1. Rb2Mn3Se4 (space group Ibam, no. 72), neutral Mn vacancy (site 2 of 2), 36-atom supercell: PBEsol (remark: not the ground state) net μ_spin per cell 53 μB, maximum site-projected spin moment 4.236 μB
2. VTe2H (space group R3m, no. 160), neutral vanadium vacancy, 28-atom supercell: LDA (remark: doubtful) net μ_spin per cell 0.003 μB, maximum site-projected spin moment 0.000 μB